We ran DFT (r2SCAN) on tetragonal AuGaLa2 [P4/mmm, no. 123] and found that its real dielectric function ε1(633 nm) is -7.8 and its imaginary dielectric function ε2(633 nm) is 19.

We ran DFT (r2SCAN) on cubic Cu4HfPd [F-43m, no. 216] and found that its real dielectric function ε1(633 nm) is 15 and its imaginary dielectric function ε2(633 nm) is 24.

When tetragonal Al5Cu2Hf [I4/mmm, no. 139] is calculated with DFT (r2SCAN), the real dielectric function ε1(633 nm) is 4.1 and the imaginary dielectric function ε2(633 nm) is 28.

We ran DFT (r2SCAN) on SrAg2Al2 [I4/mmm] and found that its real dielectric function ε1(633 nm) is -12 and its imaginary dielectric function ε2(633 nm) is 13.

We ran r²SCAN+rVV10 on Ta2NiTe6 [C2/m] and found that its real dielectric function ε1(633 nm) is 8.9 and its imaginary dielectric function ε2(633 nm) is 13.

When rhombohedral Cu3Si2 [R-3m, no. 166] is calculated with DFT (r2SCAN), the real dielectric function ε1(633 nm) is -13 and the imaginary dielectric function ε2(633 nm) is 23.

When monoclinic BiSn4 [P2_1/c, no. 14] is calculated with r²SCAN+rVV10, the real dielectric function ε1(633 nm) is -35 and the imaginary dielectric function ε2(633 nm) is 20.

When AlCrAsO6 [P-31c] is calculated with r²SCAN+U, the real dielectric function ε1(633 nm) is 2.9 and the imaginary dielectric function ε2(633 nm) is 1.4.

When trigonal AuGa3Y2 [P3m1, no. 156] is calculated with DFT (r2SCAN), the real dielectric function ε1(633 nm) is 9.0 and the imaginary dielectric function ε2(633 nm) is 32.

When monoclinic As2AuIn [P2/m, no. 10] is calculated with DFT (r2SCAN), the real dielectric function ε1(633 nm) is -7.4 and the imaginary dielectric function ε2(633 nm) is 25.

We ran DFT (r2SCAN) on cubic MgNiRhSn [F-43m, no. 216] and found that its real dielectric function ε1(633 nm) is -0.78 and its imaginary dielectric function ε2(633 nm) is 12.

We ran DFT (r2SCAN) on tetragonal In2Y3Zn [P4/mmm, no. 123] and found that its real dielectric function ε1(633 nm) is -0.07 and its imaginary dielectric function ε2(633 nm) is 28.

We ran DFT (r2SCAN) on tetragonal AuCaMg [P4/nmm, no. 129] and found that its real dielectric function ε1(633 nm) is -12 and its imaginary dielectric function ε2(633 nm) is 14.

We ran r²SCAN+rVV10 on tetragonal OSb3Sr4Tl [I4/mcm, no. 140] and found that its real dielectric function ε1(633 nm) is 6.9 and its imaginary dielectric function ε2(633 nm) is 14.

We ran DFT (r2SCAN) on YbNb(BO3)2 [R-3] and found that its real dielectric function ε1(633 nm) is 3.7 and its imaginary dielectric function ε2(633 nm) is 0.05.

When PtGe2 [P21/c] is calculated with DFT (r2SCAN), the real dielectric function ε1(633 nm) is -0.59 and the imaginary dielectric function ε2(633 nm) is 14.